First-principles data

β-Ga2O3 (C2/m) with substitutional Te_Ga at a concentration of 1.6×10²¹ cm⁻³ (4.17% of Ga sites) (periodic array of neutral dopants, site beside 6 O, at the undoped r2SCAN lattice, site symmetry m, no spin-orbit coupling) was studied in r2SCAN meta-GGA (remark: not checked against measurements; another form is close in energy, and other methods may prefer it), where its mean energy of the majority-spin Te p level in the conduction band (above the valence band edge) equals 5.56 eV, its bottom of the majority-spin Te p level in the conduction band (above the valence band edge) equals 5.15 eV, its top of the majority-spin Te p level in the conduction band (above the valence band edge) equals 6.22 eV, its filling of the majority-spin Te p level in the conduction band equals 0.0 % and its share on Te of the majority-spin Te p level in the conduction band equals 36 %. Within r2SCAN meta-GGA, Te-doped InGaZnO4 (R3m, 11.1% of Ga sites substituted, 1.4×10²¹ cm⁻³) (crystal with Ga and Zn in separate layers, periodic array of neutral dopants, at the undoped r2SCAN lattice, site symmetry m, no spin-orbit coupling) (remark: not checked against measurements; another form is close in energy, and other methods may prefer it) is found to have a mean energy of the majority-spin Te p level in the conduction band (above the valence band edge) of 4.49 eV, a bottom of the majority-spin Te p level in the conduction band (above the valence band edge) of 4.36 eV, a top of the majority-spin Te p level in the conduction band (above the valence band edge) of 4.72 eV, a filling of the majority-spin Te p level in the conduction band of 0.0 % and a share on Te of the majority-spin Te p level in the conduction band of 36 %.